{"formula": "clean W(110) surface", "case": "reaction [C2H5S]* + Mo(CO)6 → [C2H5S]Mo(CO)5* + CO at a full inhibitor layer of ethanethiol (bound by EtSH → C2H5S* + ½ H2; 6.1 per nm²), 1.48 nm² cell, gas at 10 Pa", "xc": "transition-state theory on optB88-vdW//r²SCAN+rVV10", "remark": "not checked against measurements; from a constrained structure, not a true saddle; the final products' energy is unknown; with estimated vibrations", "log10 of the net rate per site in s⁻¹, ignoring competing reactions (150 °C)": -52.2, "log10 of the net rate per site in s⁻¹, ignoring competing reactions (250 °C)": -42.8, "log10 of the net rate per site in s⁻¹, ignoring competing reactions (350 °C)": -36.3}
{"formula": "reaction in which H2O2 oxidizes the Si-Si bond of the silicon model cluster Si(OH)3-SiH3 in water", "case": "no further explicit waters, etchant at 1 mol/L, multistep oxidation", "xc": "ωB97M-V/SMD//B3LYP-D4", "remark": "this method missed its lab check; the change with temperature is unreliable", "Gibbs energy barrier at 80 °C (largest rise from the reactants or any minimum reached first) [kJ/mol]": 130.5, "log10 of the Eyring rate per bond in s⁻¹ (80 °C, 1 mol/L of etchant)": -6.4}
{"formula": "cubic SrPb3", "sg": "Pm-3m, cubic", "xc": "r2SCAN", "remark": "the lattice has imaginary phonons at 295 K in one or more functionals", "lattice constant a [Å]": 5.005}
{"formula": "OH-terminated a-MoO3 (4.1 OH/nm²) as a model for molybdenum native oxide", "case": "tetrakis(dimethylamido)hafnium adsorbed on a full inhibitor layer of acetic acid (bound by AcOH + OH* → C2H3O2* + H2O; 4.1 per nm²), less one molecule per cell,, 1.46 nm² cell, gas at 10 Pa", "xc": "transition-state theory on r²SCAN+rVV10", "remark": "not checked against measurements; a structure isn't fully relaxed; its electronic state is in doubt; one patch of a glass that a learned potential made; the reference layer relaxed to a lower form; with estimated vibrations", "log10 of the equilibrium fractional coverage by the intact molecule, ignoring reactions (250 °C)": -0.2}
{"formula": "clean Ge(001)-2×1", "case": "reaction H2O(g) → OH* + H* (dissociative adsorption) at the two atoms of one dimer (bare Ge and bare Ge), 2.56 nm² cell", "xc": "rev-vdW-DF2//r²SCAN+rVV10", "remark": "r2SCAN+rVV10 missed its lab check on barriers", "activation barrier (from the adsorbed state) [eV]": 0.83, "transition-state energy (relative to the separated reactants) [eV]": 0.35, "reverse barrier [eV]": 1.24}
{"formula": "clean Co(0001) surface", "case": "Cl atom (bonded to 3 Co of the surface) of reacted SiHCl3 (split into Cl2Si (on Co), H (on Co) and Cl (on Co)), coverage 1.19 per nm²", "xc": "RPBE ΔSCF on r²SCAN+rVV10 geometries", "remark": "its lab check passed, but had no case like this; other products may be lower", "core-level Cl 2p3/2 binding energy (from the Fermi level, calibrated to one measured line) [eV]": 198.65}
{"formula": "Al3Sc", "sg": "Pm-3m", "case": "Mn migration by the vacancy mechanism, on Al's site, paired with a vacancy of Al", "xc": "RPBE on r²SCAN geometries", "remark": "not checked against measurements", "solute-vacancy binding energy (positive if they attract) [eV]": -0.06}
{"formula": "the reaction IrF6* + BH2* → IrF5* + BH2F* on Ir(211)", "xc": "harmonic transition-state theory on r²SCAN+rVV10//rev-vdW-DF2", "remark": "the same calculation in rev-vdW-DF2 missed its lab check on barriers; a bond is so stretched that an adsorbate may be little more than its pieces; DFT didn't follow the whole path; further bonds break past the saddle", "log10 of the backward rate constant in s⁻¹ (300 °C, per site at unit coverages)": -5.5}
{"formula": "gas-phase reaction Pt(acac)2 + H2 → PtH(acac) + Hacac", "case": "acac: acetylacetonato", "xc": "PBE0-D3(BJ)", "magnitude of the transition state's imaginary frequency [cm-1]": 381, "H-H distance in the transition state (breaking bond) [Å]": 0.788, "Pt-O distance in the transition state (breaking bond) [Å]": 2.400, "O-H distance in the transition state (forming bond) [Å]": 2.147, "Pt-H distance in the transition state (forming bond) [Å]": 1.934}
{"formula": "4H-SiC", "sg": "P6_3mc, hexagonal", "case": "carbon-site indium, 4H polytype, hexagonal (h) C site, charge -1, no free-carrier scattering, 1e20 defects/cm³, averaged over directions", "xc": "r²SCAN + T-matrix and Boltzmann transport", "remark": "this method missed its lab check on dopants that give free carriers; the defect's scattering is probably a little low", "lattice thermal conductivity at 300 K (free paths limited by boundaries to 20 nm) [W/(m K)]": 23.1, "lattice thermal conductivity at 300 K (free paths limited by boundaries to 100 nm) [W/(m K)]": 46.4, "lattice thermal conductivity at 300 K (free paths limited by boundaries to 1000 nm) [W/(m K)]": 73.4}
{"formula": "a stack of amorphous Ta2O5 between TiN(001) electrodes with 5.2 more O per nm²", "xc": "PBEsol", "remark": "one small model of the interface", "number of Bader electrons gained by the electrode per interface area [per nm²]": -5.13}
{"formula": "free-standing (110)-oriented anatase TiO2 film (I41/amd, 18 cation layers thick)", "case": "bare", "xc": "r²SCAN+rVV10", "remark": "not checked against measurements", "mean cation Bader charge in cation layer 1 (counted from the surface, mean of both faces) [e]": 2.21, "mean cation Bader charge in cation layer 2 (counted from the surface, mean of both faces) [e]": 2.28, "mean cation Bader charge in cation layer 3 (counted from the surface, mean of both faces) [e]": 2.35, "mean cation Bader charge in cation layer 4 (counted from the surface, mean of both faces) [e]": 2.35, "mean cation Bader charge in cation layer 5 (counted from the surface, mean of both faces) [e]": 2.36, "mean cation Bader charge in cation layer 6 (counted from the surface, mean of both faces) [e]": 2.35}
{"formula": "second transition state in the aqueous cleavage of the Ga-O bond of Ga(OH)2(H2O)-OZn(OH)(H2O)2 (a cluster model of an oxide of In, Ga, Zn or Sn, such as IGZO or ITO) by H3PO4", "case": "3 further explicit waters, etchant at 1 mol/L, a path on which the metal first binds the new group; at this point: Ga-O breaks", "xc": "ωB97M-V/SMD//B3LYP-D4", "Ga-O Wiberg bond order (bond to the leaving group)": 0.09, "intrinsic atomic orbital charge on the central Ga [e]": 1.35, "intrinsic atomic orbital charge on the leaving O [e]": -1.05}
{"formula": "gas-phase reaction PdF2 → PdF + F", "xc": "a collision-limit estimate on ωB97M(2)//PBE0-D3(BJ)", "remark": "not checked against measurements; spin-orbit coupling is treated only roughly; a ground state's spin is unsure", "log10 of an upper bound on the high-pressure rate constant in s⁻¹ (200 °C)": -15.2, "log10 of an upper bound on the high-pressure rate constant in s⁻¹ (300 °C)": -9.7, "log10 of an upper bound on the high-pressure rate constant in s⁻¹ (400 °C)": -5.8}
{"formula": "the reaction Rh(hfac)(CO)2(g) + 5/4 N2H4(g) → Rh(s) + CF3CHO(g) + 2 HCN(g) + 3 CO(g) + 1/4 N2(g) + 3 HF(g)", "case": "hfac: hexafluoroacetylacetonate", "xc": "ωB97M(2) with measured sublimation enthalpies", "remark": "the same calculation in ωB97M-V missed its lab check", "reaction enthalpy at 298 K [eV]": 1.27}
{"formula": "0.25 ML O(hcp)/Ru(0001)-(2×2)", "case": "surface O atom (bonded to 2 Ru, and to Si of the adsorbate; 0.5 Å above the adsorbate-free surface's top heavy atom) beside reacted SiMe2Cl2 (split into C2H6ClSi (on O and Ru) and Cl (on Ru)), coverage 0.99 per nm²", "xc": "r²SCAN ΔSCF on r²SCAN+rVV10 geometries", "remark": "its lab check passed, but had no case like this; other products may be lower", "core-level O 1s binding energy (from the Fermi level, calibrated to one measured line) [eV]": 530.58}
{"formula": "Si2Cl6 adsorbed on Si-terminated Mo5Si3(110)", "xc": "detailed balance with unit sticking on rev-vdW-DF2", "remark": "this method missed its lab check on binding energies", "log10 of the desorption rate constant in s⁻¹ (200 °C)": 11.9, "log10 of the desorption rate constant in s⁻¹ (300 °C)": 12.7, "log10 of the desorption rate constant in s⁻¹ (400 °C)": 13.2}
{"formula": "InGaZnO4 with an amorphous structure", "case": "O atom (neighbours Ga at 1.94 Å (which has 5 O), In at 2.08 Å (6 O), Zn at 2.12 Å (5 O), In at 2.39 Å (6 O); 2.18 Å from the defect) at an O vacancy (charge +2; the missing O was bonded to 1 In and 3 Zn; nearest metals Zn at 2.0 Å, Zn at 2.1 Å, In at 2.3 Å, Zn at 2.6 Å and In at 3.2 Å)", "xc": "r²SCAN ΔSCF", "remark": "not checked against measurements; a learned potential made the glass; without the cell's charged background, about 0.2 eV higher per unit of positive charge", "core-level O 1s binding-energy shift (relative to its element's mean in the defect-free film) [eV]": 0.14}
{"formula": "neutral He atom interacting with a neutral Os atom in vacuum", "case": "lowest electronic state found, positive if the Os end is positive", "xc": "scalar-relativistic r²SCAN", "dipole moment (0.8 Å apart) [D]": 1.10, "dipole moment (0.9 Å apart) [D]": 0.96, "dipole moment (1 Å apart) [D]": 0.78, "dipole moment (1.1 Å apart) [D]": 0.57, "dipole moment (1.2 Å apart) [D]": 0.35, "dipole moment (1.3 Å apart) [D]": -0.26}
{"formula": "bare TiN(100)", "case": "RuO4 adsorbed on a full inhibitor layer of CF3COOH (bound by CF3COOH → C2O2F3* + ½ H2; 5.6 per nm²), less one molecule per cell,, 1.78 nm² cell", "xc": "transition-state theory on rev-vdW-DF2//r²SCAN+rVV10", "remark": "not checked against measurements; with estimated vibrations", "Arrhenius activation energy of molecular desorption (250 °C) [eV]": 3.31, "log10 of the rate constant of molecular desorption in s⁻¹ (150 °C)": -21.7, "log10 of the rate constant of molecular desorption in s⁻¹ (250 °C)": -14.1, "log10 of the rate constant of molecular desorption in s⁻¹ (350 °C)": -9.0}
{"formula": "hydroxylated monoclinic ZrO2 (-111) surface with a bridging OH density of 4.5 nm⁻²", "case": "aniline adsorbed, 1.33 nm² cell", "xc": "HSE06-D3(BJ)//r²SCAN+rVV10", "remark": "not checked against measurements; includes a rearrangement of the surface", "molecular adsorption energy (negative if bound) [eV]": -1.82}
{"formula": "Ga dangling bond with two As and one O back-bond near the Al2O3/Ga-terminated GaAs(001) interface", "case": "0.5 Å into the GaAs from interface 2, the lower cation-terminated (001) face of GaAs against Al2O3, total charge 0, reaction: Ga• + HF → Ga-F + H", "xc": "HSE06", "remark": "one path at one site in one model; the released atom ends up bonded, not free; not checked against measurements", "forward barrier [eV]": 0.08, "reverse barrier [eV]": 1.40, "reaction energy (final less initial state) [eV]": -1.31}
{"formula": "second transition state in the aqueous cleavage of the Si-O bond of Si(CH2Cl)(OH)2-OSiH3 (a cluster model of a low-k film or a silane's monolayer) by F⁻", "case": "3 further explicit waters, etchant at 1 mol/L, associative path; at this point: Si-O breaks", "xc": "B3LYP-D4/C-PCM", "Si-O distance (bond to the leaving group) [Å]": 2.365, "magnitude of the imaginary frequency [cm-1]": 136}
{"formula": "CH3N(CH3)CCH/NiAl(110) with mixed Al/Ni termination", "xc": "optB88-vdW//rev-vdW-DF2", "remark": "the same calculation in rev-vdW-DF2 missed its lab check", "adsorption energy (negative if bound) [eV]": -2.41, "formation energy (against CH4(g), NH3(g) and H2(g)) [eV]": 4.27}